First-principles data

* Sr$_{2}$ZnSbO$_{6}$ (space group I4/m, tetragonal): DFT (r2SCAN) calculated band gap in the semiconducting spin channel 3.39 eV
* Sr-Au-Al compound Sr$_{2}$Au$_{3}$Al (space group Fmmm, orthorhombic): DFT (r2SCAN) total DOS at the Fermi energy calculated with SOC 0.48 per eV per atom
* Mg-Ag compound Mg$_{3}$Ag$_{13}$ (space group P4mm, tetragonal): DFT (r2SCAN) minimum Ag–Ag interatomic distance 2.89 angstrom, Mg–Ag nearest-neighbor distance 2.89 angstrom
* thallium cadmium uranium sulfide Tl$_{2}$CdUS$_{4}$ (space group P2/m, monoclinic): r²SCAN+rVV10 ΔH$_{f}$ -1.0 eV/atom